{"formula": "p(2×2) buckled-dimer reconstruction of clean Si(100)", "case": "band of the rock of CH3 bonded to N (the 2nd highest in wavenumber of 3 such; one mode per cell) at the reacting site after the step SiMe3(NMe2) → SiMe3* + NMe2*, 1.2 nm² cell", "xc": "DFT (PBEsol)", "remark": "the product may have lower forms", "harmonic normal-mode frequency [1/cm]": 1102}
{"formula": "(-111) facet of monoclinic HfO2 hydroxylated to 2.3 terminal and 2.3 bridging OH sites per nm²", "case": "band of the bend of OH bonded to two Hf (mixed with the skeletal bend at OH bonded to two Hf; symmetric Hf-O stretch of OH bonded to two Hf; the 5th highest in wavenumber of 5 such; 2 modes per cell) at the reacting site after the step O-H* + HfCl4 → O-HfCl3* + HCl, 1.3 nm² cell", "xc": "DFT (PBEsol)", "remark": "such values missed their lab check in r2SCAN+rVV10; the product may have lower forms; less sure, as it couples to atoms that were held", "ω_harm (intensity-weighted mean) [1/cm]": 482}
{"formula": "saturated AlN(10-10) with one Al–NH2 bond per topmost Al and one N–H bond per topmost N", "case": "band of the antisymmetric N-H stretch of weakly hydrogen-bonded NH2 bonded to Al (3 modes per cell) at the reacting site before the step N-H* + Hf(NEtMe)4 → N-Hf(NEtMe)3* + HNEtMe, 0.9 nm² cell", "xc": "DFT (PBEsol)", "ω_harm (intensity-weighted mean) [1/cm]": 3467}
{"formula": "HZO", "sg": "Pc", "case": "Ti_Hf–H_i center, polar orthorhombic phase, Hf and Zr in alternate (001) planes, charge +1, C1 symmetry, local vibrational mode: the highest of 2, mainly a stretch of O-H", "xc": "HSE06 at r2SCAN's lattice", "mode frequency (harmonic) [1/cm]": 3694}
{"formula": "hexagonal La2O3(0001) hydroxylated to 10.0 OH groups per nm²", "case": "band of the bend of OH bonded to three La (mixed with the bend of OH bonded to two La; the 4th highest in wavenumber of 6 such; 5 modes per cell), 1.2 nm² cell", "xc": "r2SCAN+rVV10", "remark": "such values missed their lab check in r2SCAN+rVV10; one of several forms of this termination", "ω_harm (intensity-weighted mean) [1/cm]": 622, "harmonic wavenumber ν̃ of the deuterated analogue (D instead of H) [1/cm]": 467}
{"formula": "monoclinic gallium(III) oxide", "case": "C_O–H_i center, charge -1, at a 3-fold site of O, Cs symmetry, local vibrational mode: the highest of 4, mainly a stretch of C-H", "xc": "HSE06 at r2SCAN's lattice", "mode frequency (harmonic) [1/cm]": 3196}
{"formula": "4H-SiC", "sg": "P63mc", "case": "Ga on Si's site next to interstitial O, 4H polytype, charge +1, Cs symmetry, local vibrational mode: the 2nd highest of 3, mostly of atoms other than the defect's O", "xc": "HSE06 at r2SCAN's lattice", "remark": "may lie within the host's longitudinal optical band", "mode frequency (harmonic) [1/cm]": 984}
{"formula": "α-cristobalite SiO2(101) with a single-silanol density of 4.9 nm⁻²", "case": "band of the Si-O stretch of OH bonded to Si (mixed with the bend of OH bonded to Si; motion of the slab's own bonds; 3 modes per cell) at the reacting site before the step O-H* + SiMe2(NMe2)2 → O-SiMe2(NMe2)* + HNMe2, 1.6 nm² cell", "xc": "DFT (PBEsol)", "remark": "such values missed their lab check in r2SCAN+rVV10", "ω_harm (intensity-weighted mean) [1/cm]": 893}
{"formula": "corundum (aluminum oxide)", "case": "C_O–H_i center, charge -1, C1 symmetry, local vibrational mode: the 4th highest of 4, an asymmetric Al-C-Al stretch", "xc": "DFT (r2SCAN)", "remark": "its lab check passed, but had no case like this; may lie within the host's longitudinal optical band", "mode frequency (harmonic) [1/cm]": 906, "harmonic frequency with the defect's H replaced by D [1/cm]": 900, "harmonic LVM frequency (defect carbon as ¹³C instead of ¹²C) [1/cm]": 889}
{"formula": "ZrO2(-111) (monoclinic, hydroxylated, terminal OH 2.3/nm², bridging OH 2.3/nm², H2O 2.3/nm²)", "case": "band of the rock of OH2 bonded to Zr (mixed with the wag of OH2 bonded to Zr; bend of OH bonded to two Zr; one mode per cell), 1.3 nm² cell", "xc": "rev-vdW-DF2", "remark": "such values missed their lab check in r2SCAN+rVV10", "harmonic normal-mode frequency [1/cm]": 692}
{"formula": "wurtzite gallium(III) nitride", "case": "Ge_Ga–H_i center, charge 0, Cs symmetry, local vibrational mode: the highest of 3, mainly a stretch of Ge-H", "xc": "HSE06 at r2SCAN's lattice", "mode frequency (harmonic) [1/cm]": 1702}
{"formula": "β-Si3N4(0001) functionalized with NH2 at 6.0/nm² and NH at 6.0/nm²", "case": "band of the antisymmetric C-H stretch of CH3 bonded to N (the higher in wavenumber of 2 such; 3 modes per cell) at the reacting site after the step N-H* + Hf(NMe2)4 → N-Hf(NMe2)3* + HNMe2, 1.5 nm² cell", "xc": "rev-vdW-DF2", "remark": "such values missed their lab check in r2SCAN+rVV10; the product may have lower forms", "ω_harm (intensity-weighted mean) [1/cm]": 2982}